Calculated properties

formula  space group  method  reflectance trough wavelength [nm]  dip reflectance [%]
ScRuIrGa  No. 47  r2SCAN meta-GGA  720  41
YGa2  I41/amd  r2SCAN meta-GGA  580  40
In2Se  I41/amd  r²SCAN+rVV10  540  50
Rh$_5$Te$_8$  No. 164  r2SCAN meta-GGA  520  48
AgSe  No. 63  r²SCAN+rVV10  620  20
Zr$_3$CoRu$_2$  No. 123  r2SCAN meta-GGA  460  49
BaIr$_2$Ge$_2$  No. 139  r2SCAN meta-GGA  400  36
Mg$_2$PdSn  No. 123  r2SCAN meta-GGA  420  53